Computed values

At the DFT (r2SCAN) level, intermetallic La2YAg6Al6 (Fmmm, orthorhombic) shows a La–neighbour distance averaged over the 16 closest atoms of 3.455 Å.